{"formula": "monoclinic HfO₂", "case": "Sn-N pair (Sn_Hf–Nᵢ), charge 0, spin 1/2, about C1 symmetry, nucleus: O with 1 Sn at 2.02 Å and 2 Hf at 2.02 to 2.13 Å, 2.76 Å from the atom with the most spin", "xc": "HSE06", "isotropic hyperfine interaction with the oxygen-17 nucleus [MHz]": -9.12, "¹⁷O dipolar hyperfine coupling T (A∥ = a_iso + 2T) [MHz]": -3.40, "e²qQ/h for ¹⁷O [MHz]": -2.66, "EFG asymmetry (Vxx − Vyy)/Vzz": 0.49, "N↑ − N↓ in the atom's Voronoi cell [electrons]": 0.019, "PAW-sphere s spin population of the atom [electrons]": 0.001}
{"formula": "monoclinic ZrO2", "sg": "P21/c", "case": "Mg on Zr's site next to N on O's site, charge 0, spin 1/2, on the O site with 3 Zr at a mean 2.09 Å, about C1 symmetry, nucleus: O with 3 Zr at 2.15 to 2.22 Å and 1 Mg at 2.28 Å, 2.68 Å from the atom with the most spin", "xc": "DD-PBE0 on HSE06 geometries", "isotropic hyperfine interaction with the oxygen-17 nucleus [MHz]": -6.86, "¹⁷O dipolar hyperfine coupling T (A∥ = a_iso + 2T) [MHz]": -3.39, "N↑ − N↓ in the atom's Voronoi cell [electrons]": 0.019}
{"formula": "HfZrO₄ (hafnium zirconium oxide)", "sg": "Pc, monoclinic", "case": "Ti-H pair (Ti_Hf–Hᵢ), polar orthorhombic phase, Hf and Zr in alternate (001) planes, charge -2, spin 1/2, about C1 symmetry, nucleus: O with 1 Ti at 2.13 Å, 2 Zr at 2.14 to 2.25 Å and 1 Hf at 2.23 Å, 2.13 Å from the atom with the most spin", "xc": "PBEsol on HSE06 geometries", "isotropic hyperfine interaction with the oxygen-17 nucleus [MHz]": 3.37, "¹⁷O dipolar hyperfine coupling T (A∥ = a_iso + 2T) [MHz]": -1.85, "e²qQ/h for ¹⁷O [MHz]": -0.65, "N↑ − N↓ in the atom's Voronoi cell [electrons]": 0.017}
{"formula": "rutile SnO2", "sg": "P42/mnm", "case": "N on O's site next to Sb on Sn's site, charge +1, spin 1/2, about Cs symmetry, nucleus: O with 1 Sb at 2.00 Å and 2 Sn at 2.12 Å, 2.85 Å from the atom with the most spin, mean of 2 alike", "xc": "r2SCAN on HSE06 geometries", "remark": "in a test radical the isotropic part was over 25% off the all-electron value", "isotropic hyperfine interaction with the oxygen-17 nucleus [MHz]": -3.69, "¹⁷O dipolar hyperfine coupling T (A∥ = a_iso + 2T) [MHz]": -3.93}
{"formula": "β-Ga2O3", "sg": "C2/m", "case": "Ca on Ga's site next to interstitial H, charge +1, spin 1/2, on the Ga site with 6 O at a mean 2.00 Å, about C1 symmetry, nucleus: O with 2 Ga at 1.90 to 2.07 Å and 1 Ca at 2.31 Å, with the most spin", "xc": "HSE06", "isotropic hyperfine interaction with the oxygen-17 nucleus [MHz]": -55.8, "¹⁷O dipolar hyperfine coupling T (A∥ = a_iso + 2T) [MHz]": -126, "e²qQ/h for ¹⁷O [MHz]": -14.1, "EFG asymmetry (Vxx − Vyy)/Vzz": 0.55, "N↑ − N↓ in the atom's Voronoi cell [electrons]": 0.848, "PAW-sphere s spin population of the atom [electrons]": 0.013}
{"formula": "α-Al₂O₃", "case": "Hf-vacancy pair (HfAl–VAl), charge +2, spin 2, about C1 symmetry, nucleus: O with 3 Al at 1.89 to 1.96 Å, 3.22 Å from the atom with the most spin", "xc": "r2SCAN on HSE06 geometries", "remark": "the ground state is unsure; in a test radical the isotropic part was over 25% off the all-electron value", "isotropic hyperfine interaction with the oxygen-17 nucleus [MHz]": -24.0, "¹⁷O dipolar hyperfine coupling T (A∥ = a_iso + 2T) [MHz]": -28.7}
{"formula": "α-quartz GeO₂", "sg": "P3₁21, trigonal", "case": "F-H pair (F_O–Hᵢ), charge +1, spin 1/2, about C1 symmetry, nucleus: O with 2 Ge at 1.76 Å, 1.76 Å from the atom with the most spin", "xc": "HSE06", "remark": "this charge is never the stable one", "isotropic hyperfine interaction with the oxygen-17 nucleus [MHz]": -56.5, "¹⁷O dipolar hyperfine coupling T (A∥ = a_iso + 2T) [MHz]": -19.4, "e²qQ/h for ¹⁷O [MHz]": -6.58, "EFG asymmetry (Vxx − Vyy)/Vzz": 0.88, "N↑ − N↓ in the atom's Voronoi cell [electrons]": 0.110, "PAW-sphere s spin population of the atom [electrons]": 0.007}
{"formula": "bixbyite In₂O₃", "sg": "Ia3̄, cubic", "case": "Hf-vacancy pair (HfIn–VIn), charge -1, spin 1/2, on the In site with 6 O at a mean 2.18 Å and the In site with 6 O at a mean 2.19 Å, about C1 symmetry, nucleus: O with 4 In at 2.16 to 2.22 Å, 2.66 Å from the atom with the most spin", "xc": "PBEsol on HSE06 geometries", "remark": "this charge is never the stable one", "isotropic hyperfine interaction with the oxygen-17 nucleus [MHz]": -1.43, "¹⁷O dipolar hyperfine coupling T (A∥ = a_iso + 2T) [MHz]": -14.2, "N↑ − N↓ in the atom's Voronoi cell [electrons]": 0.087}
{"formula": "cubic Y2O3", "sg": "Ia-3", "case": "vacancy of O next to a vacancy of Y, charge 0, spin 1/2, on the Y site with 6 O at a mean 2.28 Å, about C1 symmetry, nucleus: O with 3 Y at 2.12 to 2.22 Å, 3.28 Å from the atom with the most spin", "xc": "DD-PBE0 on HSE06 geometries", "remark": "this charge is never the stable one", "isotropic hyperfine interaction with the oxygen-17 nucleus [MHz]": -2.61, "¹⁷O dipolar hyperfine coupling T (A∥ = a_iso + 2T) [MHz]": -3.15, "N↑ − N↓ in the atom's Voronoi cell [electrons]": 0.018}
{"formula": "MgO", "sg": "Fm-3m", "case": "Rh on Mg's site, charge 0, spin 1/2, about D4h symmetry, nucleus: O with 5 Mg at 2.09 to 2.13 Å and 1 Rh at 2.12 Å, 2.12 Å from the atom with the most spin, mean of 4 alike", "xc": "r2SCAN on HSE06 geometries", "remark": "in a test radical the isotropic part was over 25% off the all-electron value", "isotropic hyperfine interaction with the oxygen-17 nucleus [MHz]": -10.6, "¹⁷O dipolar hyperfine coupling T (A∥ = a_iso + 2T) [MHz]": -1.40}